According to r2SCAN meta-GGA, S at the Σ27(115)[1-10] STGB in fcc Cu (solute coverage of one atom per 1.00 nm²) (remark: only its sign was checked against measurements; the fracture surfaces are metastable) has a change in ideal work of separation per segregant atom, Rice-Wang thermodynamic model, segregant at its most favourable site on either fracture surface (negative if embrittling) of -2.45 eV and a solute-induced change in work of separation, with the solute at its most stable site on either fracture surface of -0.39 J m⁻².

At the LAK on r²SCAN geometries level, an O atom (bonded to 3 Ga; 3.82 Å from the defect) at an O vacancy (charge +2; the missing O was bonded to 3 Ga; nearest metals Ga at 2.5 Å, Ga at 2.6 Å, Ga at 2.8 Å, Zn at 3.5 Å and Ga at 3.6 Å) in non-crystalline In–Ga–Zn oxide with [In]:[Ga]:[Zn] = 1:2:1 (remark: such values missed their lab check; a learned potential made the glass; includes a lasting rearrangement of the glass) shows a C_Q (e²qQ/h) of ¹⁷O of 5.40 MHz.

At the r²SCAN ΔSCF on r²SCAN+rVV10 geometries level, a surface Hf atom (bonded to 6 O, and to Cl of the adsorbate; 1.8 Å below the adsorbate-free surface's top heavy atom) beside intact adsorbed AlMe2Cl on hydroxylated monoclinic HfO2(-111), with 2.3 terminal OH and 2.3 bridging OH per nm² (coverage 0.76 per nm²) (remark: its lab check passed, but had no case like this; less sure for a transition metal in a compound) shows a binding energy offset of the hafnium 4f7/2 photoemission peak from the substrate's own peak of 0.12 eV, a Hf 4f7/2 XPS shift due to initial-state effects, measured from the substrate's own peak of 0.10 eV and a core-hole screening contribution to the Hf 4f7/2 BE shift relative to the substrate signal of 0.02 eV.

According to PBEsol on HSE06 geometries, substitutional Ga on the Si site in α-quartz silicon dioxide (charge 0, spin 1/2, about C1 symmetry, nucleus: O with 2 Si at 1.59 to 1.63 Å, 2.54 Å from the atom with the most spin) (remark: HSE06, which gave the structure, may spread the hole too far) has a ¹⁷O hyperfine coupling (Axx + Ayy + Azz)/3 of -1.40 MHz, a ¹⁷O dipolar hyperfine coupling T (A∥ = a_iso + 2T) of -15.4 MHz, a ¹⁷O quadrupole coupling constant of -4.77 MHz and a net spin within the atom's Voronoi cell of 0.093 electrons.